Crystal, Case, Method, Result
gaseous SiEt2Cl, name: chlorodiethylsilicon, ωB97M-V//ωB97X-D3(BJ), Si 3p weight in the excess-electron MO of the relaxed anion 52 %; Si 3s weight in the excess-electron MO of the relaxed anion 21 %; C 2p weight in the excess-electron MO of the relaxed anion 8 %; Cl 3p weight in the excess-electron MO of the relaxed anion 7 %; H 1s weight in the excess-electron MO of the relaxed anion 6 %; root-mean-square orbital radius r_rms of the excess electron (relaxed anion) 1.9 Å
gaseous SiClI, name: chloroiodosilylene, ωB97M-V//ωB97X-D3(BJ), Si 3p weight in the excess-electron MO of the relaxed anion 83 %; I 5p weight in the excess-electron MO of the relaxed anion 8 %; Cl 3p weight in the excess-electron MO of the relaxed anion 7 %; root-mean-square orbital radius r_rms of the excess electron (relaxed anion) 2.0 Å